Simulation summary

Calculations on the (101) surface of HfVAu4 in P4/mmm (12.8 Å film) with PBEsol yield a surface energy per unit area of 1.9 J/m^2. Calculations on the neutral nitrogen vacancy (V$_\text{N}$) (site 2 of 2) in Ga$_{3}$Sc$_{2}$YN$_{6}$ in C2/m (36-atom cell, from the pure elements) with vdW-DF3-opt1 yield an energy of formation of 3.5 eV. With LDA, we obtain for B replacing C in U2RhC2 in I4/mmm (substituted fraction x = 1/10) a DOS within ~0.4 eV of E$_{F}$ of 1.780 states/eV per atom, a spin polarization near E$_{F}$ of 20.75 %, a total spin moment per cell of 4.828 μ_B and a max. atomic spin moment m$_{s}$ of 0.401 μ_B. With LDA, we obtain for the PdKCsH$_{2}$ (110) surface in I4mm (6.0 Å film) an electron affinity of 1.3 eV. Calculations on a neutral zirconium-on-molybdenum antisite defect (Zr$_\text{Mo}$) in MoWZr$_{2}$C$_{4}$ in P2/m (32-atom cell, from the pure elements) with PBEsol yield an energy of formation of -1.5 eV. Calculations on the Li$_{2}$FrAs (010) surface in Pmmn (7.0 Å film) with PBEsol yield a surface energy per unit area of 0.4 J/m^2. Calculations on CoTi in Pnma with HSE06 yield a DOS within ~0.2 eV of E$_{F}$ of 0.620 states/eV per atom. With HSE06, we obtain for a tin dopant on an iridium site (Sn$_\text{Ir}$) in Ir$_{2}$La$_{5}$O$_{12}$ in C2/m (1 in 4) (remark: doubtful: a missing or small moment may come from starting with too little spin, or none) a DOS within ~0.4 eV of E$_{F}$ of 0.115 states/eV per atom.